Simulation summary

Crystal  Space group  System  Theory  Result
MgV₂O₅  Cmcm  -  r2SCAN+DMFT on the frontier bands at 600 K, paramagnetic  paramagnetic bandgap Eg from DMFT in the frontier-band subspace 3.37 eV; persistent local magnetic moment (frontier-band DMFT) 1 μ_B
Mg₄VO₅  C2/m  bands: r2scan, kelvin: 600  r2SCAN+DMFT on the frontier bands at 600 K, paramagnetic  paramagnetic bandgap Eg from DMFT in the frontier-band subspace 5.16 eV; persistent local magnetic moment (frontier-band DMFT) 3 μ_B
ZrVO₄  P2/c  -  r2SCAN+DMFT on the frontier bands at 600 K, paramagnetic  paramagnetic bandgap Eg from DMFT in the frontier-band subspace 2.02 eV; persistent local magnetic moment (frontier-band DMFT) 1 μ_B
orthorhombic Cr₂Mo₃O₁₂  Pbcn  -  r2SCAN+DMFT on the frontier bands at 600 K, paramagnetic  paramagnetic bandgap Eg from DMFT in the frontier-band subspace 3.7 eV; persistent local magnetic moment (frontier-band DMFT) 3 μ_B
orthorhombic CaVO₃  -  -  r2SCAN+DMFT on the frontier bands at 600 K, paramagnetic  paramagnetic bandgap Eg from DMFT in the frontier-band subspace 0.0 eV
AlVO₃  R3̄  -  r2SCAN+DMFT on the frontier bands at 600 K, paramagnetic  paramagnetic bandgap Eg from DMFT in the frontier-band subspace 2.76 eV; persistent local magnetic moment (frontier-band DMFT) 2 μ_B
pyrochlore Lu₂V₂O₇  Fd3̄m  -  r2SCAN+DMFT on the frontier bands at 600 K, paramagnetic  paramagnetic bandgap Eg from DMFT in the frontier-band subspace 1.96 eV; persistent local magnetic moment (frontier-band DMFT) 1 μ_B
SnVO4  P-1  bands: r2scan, kelvin: 600  r2SCAN+DMFT on the frontier bands at 600 K, paramagnetic  paramagnetic bandgap Eg from DMFT in the frontier-band subspace 1.79 eV; persistent local magnetic moment (frontier-band DMFT) 1 μ_B